When the complex formed by a Sn atom occupying a Zn lattice site and a vacancy on the Zn sublattice in wurtzite ZnO (charge 0, atom: O with 1 Sn at 1.93 Å and 2 Zn at 1.95 Å, 1.9 Å from the defect) is calculated with PBEsol ΔSCF on r2SCAN geometries (remark: such values missed their lab check), the O 1s core-level shift relative to the perfect crystal is 0.06 eV. When rhombohedral Ga7Cs [#166] (r²SCAN geometry) is calculated with LAK, the Sharvin conductance per unit area through the (0001) plane is 0.0489 ×10¹⁵ S/m², the Sharvin conductance per unit area through the (10-10) plane is 0.166 ×10¹⁵ S/m², the Sharvin conductance per unit area through the (11-20) plane is 0.167 ×10¹⁵ S/m² and the Sharvin conductance per unit area through the (10-11) plane is 0.163 ×10¹⁵ S/m². When isopropoxodimethylaluminium adsorbed on a full inhibitor layer of bis(dimethylamino)dimethylsilane (bound by SiMe2(NMe2)2 → SiC4H12N* + C2H6N*; 1.3 per nm²) on clean (110) surface of tungsten (1.48 nm² surface unit cell) is calculated with optB88-vdW//r2SCAN+rVV10 (remark: not checked against measurements), the energy change on adsorption of the intact molecule (negative if bound) is -0.69 eV. We ran optB88-vdW//r2SCAN+rVV10 on the reaction [C5H13O2Si]* + Mo(cht)(CO)3 → [C5H13O2Si]Mo(cht)(CO)2* + CO (Mo(cht)(CO)3 = tricarbonyl(cycloheptatriene)molybdenum) at a full inhibitor layer of trimethoxy(propyl)silane (bound by Si(nPr)(OMe)3 + H* → SiC5H13O2* + CH4O; 2.8 per nm²), less one molecule per cell, on amorphous SiO2 surface bearing 4.1 OH groups per nm² (1.45 nm² surface unit cell) (remark: not checked against measurements; one patch of a glass that a learned potential made; the slab has a lower form) and found that its energy of the adsorbed products relative to the separated reactants is 0.47 eV and its E(separated products) − E(separated reactants) is 0.64 eV. When the reaction [C4H9O3P]H* + MoOCl4 → [C4H9O3P]MoOCl3* + HCl at a full inhibitor layer of butylphosphonic acid (bound by BuPO3H2 + OH* → PC4H10O3* + H2O; 5.4 per nm²), less one molecule per cell, on amorphous Al2O3 surface bearing 7.2 OH groups per nm² (surface cell area 1.11 nm², p = 10 Pa) is calculated with transition-state theory on rev-vdW-DF2//r2SCAN+rVV10 (remark: not checked against measurements; a chelated product may be lower; one patch of a glass that a learned potential made; the reference layer relaxed to a lower form; the slab has a lower form; with estimated vibrations), the lg(k_rev/s⁻¹), T = 400 °C is 6.9. When a neutral Nb atom interacting with a neutral Sb atom in vacuum (lowest electronic state found, unrestricted calculation) is calculated with scalar-relativistic r2SCAN, the expectation value of S² at a separation of 0.8 Å is 0.00, the expectation value of S² at a separation of 0.9 Å is 0.00, the expectation value of S² at a separation of 1 Å is 0.00, the expectation value of S² at a separation of 1.1 Å is 0.00, the expectation value of S² at a separation of 1.2 Å is 0.00 and the expectation value of S² at a separation of 1.3 Å is 2.01. We ran ωB97M(2)//PBE0-D3(BJ) on the gas-phase reaction Co(iPr-amd)2 → CoH(iPr-amd) + CH3CH(CH3)NC(CH3)NC(CH3)CH3 (iPr-amd: N,N'-diisopropylacetamidinate) (remark: the same calculation in ωB97M-V missed its lab check on main-group barriers; the saddle lies below the separated products) and found that its transition-state enthalpy relative to reactants at 298 K, one step is 160.3 kJ mol⁻¹. When the decomposition of adsorbed BC to B and C adatoms on the Ru(0001) facet is calculated with rev-vdW-DF2 (remark: not checked against measurements), the energy change of the surface reaction, each species adsorbed on its own is -0.14 eV.